Simulation summary

hybrid DFT (HSE06) run on GaAl4As5 [I-4, #82], (100) surface plane, film 13.5 angstroms in thickness finished: IP = 5.30 eV